Simulation summary

Formula, Case, Theory, Remark, Result
"H-precovered (17.6 atoms/nm²), Si-terminated C54-TiSi2(111) with adsorbed TiCl4", A = 1.36 nm², optB88-vdW//rev-vdW-DF2, "the layer has a lower arrangement that the search missed; the search may have missed a lower arrangement of the layer; may include a further rebuilding of the surface; a rough estimate, and no saddle; the path's top lies elsewhere", "energy to press the molecule through the layer, relative to the gas 0.09 eV"
hafnon (HfSiO4), "pair made of antisite silicon on the hafnium sublattice and antisite silicon on the hafnium sublattice (SiHf–SiHf), charge +2, spin 1, about C1 symmetry, nucleus: O with 1 Si at 1.67 Å and 1 Hf at 2.16 Å, 2.84 Å from the atom with the most spin", r2SCAN on HSE06 geometries, -, quadrupole coupling eQVzz/h of ¹⁷O -11.8 MHz; net spin on the atom (in its Voronoi cell) 0.741 electrons
hexagonal La2O3 with a bare (0001) surface, "surface O atom (bonded to 4 La; 0.8 Å below the adsorbate-free surface's top heavy atom) beside intact adsorbed acetic acid, adsorbate coverage of 0.83 per nm²", PBEsol ΔSCF on r2SCAN+rVV10 geometries, "its lab check passed, but had no case like this; the substrate's O line converged slowly; at best metastable, as a reacted form is lower; a little less sure, as it converged slowly", core-level O 1s binding-energy shift (relative to the substrate's own line) -0.09 eV
gaseous Cr(CO)5(PF3), name: pentacarbonyl(trifluorophosphine)chromium, ωB97M-V//ωB97X-D3(BJ), -, Cr 3d share of the orbital emptied by vertical ionization 68 %; O 2p share of the orbital emptied by vertical ionization 19 %; C 2p share of the orbital emptied by vertical ionization 11 %; root-mean-square radius of the orbital emptied by vertical ionization 1.7 Å
SiH4* + Br* ⟶ SiH3* + HBr* over the Si-terminated tetragonal-phase WSi2(112) slab precovered with 6.4 Br atoms per nm², A = 1.24 nm², RPBE//rev-vdW-DF2, "the layer has a lower arrangement that the search missed; the barrier may be too high, as the path starts above the reactants' lowest state; the surface itself rearranges; the layer rearranges into a higher form than its reference, and a lower one may exist", "energy of the transition state less that on the clean surface, both relative to the gas 2.50 eV"
aqueous [Ce(C10H13N2O8)(H2O)2] complex, "dodecahedral, doublet, ligand bound by 2 amine N and 4 carboxyl O, protonated at carboxyl O; ligand, in any protonation state: ethylenediaminetetraacetate", B3LYP-D4/C-PCM with 12 explicit outer waters, -, mean bond length from Ce to the ligand's carboxyl O 2.452 Å; mean bond length from Ce to the ligand's amine N 2.786 Å; mean bond length from Ce to water 2.602 Å; number of hydrogen bonds donated to the outer waters 5; number of hydrogen bonds accepted from the outer waters 8
a-SiO2 at a surface coverage of 4.1 OH/nm², "reaction O-Si(NCO)3* + H2O → O-Si(NCO)2(OH)* + HNCO (co-reactant's ligand exchange; following O-H* + Si(NCO)4 → O-Si(NCO)3* + HNCO; the grafted Si is bonded to one O of the surface), simulation cell of area 1.45 nm²", transition-state theory on HSE06-D3(BJ)//r2SCAN+rVV10, r2SCAN+rVV10 missed its lab check on barriers; a higher saddle may lie on the way; one patch of a glass that a learned potential made, "log10 of the rate of crossing the barrier in s⁻¹ (from the gas at 1 Torr, per free site, 100 °C) -3.5; log10 of the rate of crossing the barrier in s⁻¹ (from the gas at 1 Torr, per free site, 200 °C) -2.6; log10 of the rate of crossing the barrier in s⁻¹ (from the gas at 1 Torr, per free site, 300 °C) -2.1; log10 of the rate of crossing the barrier in s⁻¹ (from the gas at 1 Torr, per free site, 400 °C) -1.7; log10 of the rate constant of crossing the barrier in s⁻¹ (from the adsorbed state, 100 °C) 0.6; log10 of the rate constant of crossing the barrier in s⁻¹ (from the adsorbed state, 200 °C) 2.6"
amorphous 4:1:1 indium-gallium-zinc oxide, "O atom (bonded to 3 In and 1 Zn; 3.84 Å from the defect) at an O vacancy holding one H (charge +1; as H on metal; the missing O was bonded to 3 In; nearest metals In at 2.1 Å, In at 2.2 Å, In at 2.9 Å, In at 3.7 Å and In at 3.7 Å)", r²SCAN, "not checked against measurements; a learned potential made the glass; without the cell's charged background, about 0.2 eV higher per unit of positive charge; with the core hole its sign may differ", initial-state O 1s binding-energy shift (relative to its element's mean in the defect-free film) -0.07 eV; initial-state O 1s binding-energy shift (relative to the same atom without the defect) -0.01 eV
the reaction C2H2* → CHC* + H* on Si-terminated HfSi(210) (axes b < c < a), -, rev-vdW-DF2, "this method missed its lab check; the barrier may be too low, as DFT didn't follow the whole path", activation barrier from the adsorbed reactant 1.28 eV; energy of the transition state relative to the gas-phase reactant -1.13 eV
hydrogen-covered germanium (001) 2×1 surface, "reaction SnCl4(g) + H* → SnCl3* + HCl(g) (exchange with a surface group; the two bonds swap partners) at a surface Ge atom, surface supercell of 2.56 nm²", r2SCAN+rVV10, -, length of the new Sn-Ge bond in the product 2.62 Å
the reactant complex of the gas-phase ligand exchange Mo((CH3)3CN)2(N(CH3)2)2 + SiH2Cl2 → MoH((CH3)3CN)2(N(CH3)2) + SiHCl2N(CH3)2, singlet, ωB97M-V//ωB97X-D3(BJ), not checked against measurements, enthalpy at 298 K relative to the separated reactants -36.7 kJ/mol
rutile TiO2, "substitutional molybdenum on the titanium site (MoTi), overall spin moment 1 μB when the defect charge is +1, 2 μB when it is 0", r²SCAN, "depends on the cell's size; the host also self-traps holes; such barriers missed their lab check, and real ones can be far lower", classical capture barrier from the configuration-coordinate curves (hole capture at charge 0) 0.72 eV
surface reaction W((CH3)3CN)_ads → W_ads + (CH3)3CN_ads on W(110), -, harmonic transition-state theory on RPBE//rev-vdW-DF2, -, "log10 of the backward rate constant in s⁻¹ (300 °C, per site at unit coverages) 3.2"
wurtzite GaN, "pair made of substitutional calcium on the gallium site and substitutional sulfur on the nitrogen site (CaGa–SN), charge 0, atom: Ca with 4 N at 2.19 to 2.56 Å and 1 S at 2.53 Å, part of the defect", HSE06 ΔSCF on r2SCAN geometries, "such values missed their lab check, which had only other elements", core-level Ca 2p binding-energy shift (relative to Ca on Ga's site at charge -1) 0.30 eV
cubic diamond (C), "pair made of magnesium on a lattice site and sulfur on a lattice site (MgC–SC), global-minimum configuration found for each charge state", DD-r2SCAN, -, "lowest principal value of the elastic dipole (positive if it expands the crystal) (charge +1, Fermi level at the valence band top) 16.5 eV; middle principal value of the elastic dipole (positive if it expands the crystal) (charge +1, Fermi level at the valence band top) 59.4 eV; highest principal value of the elastic dipole (positive if it expands the crystal) (charge +1, Fermi level at the valence band top) 59.4 eV"
bare Co(0001), "band of the C-C stretch of CH bonded to two C (mixed with the bend of CH bonded to two C and Co; the 4th highest in wavenumber of 4 such; one mode per cell) at the reacting site after the step aniline → NHPh* + H* (aniline dissociates at a bond to H), 0.8 nm² cell", PBEsol, such values missed their lab check in r2SCAN+rVV10; the product may have lower forms, harmonic wavenumber 904 cm-1